formula  symmetry  method  E_f [eV atom⁻¹]
S2 Se1 Sr6 Te3  No. 5  PET-MAD-S 1.6 (machine-learned potential)  -2.2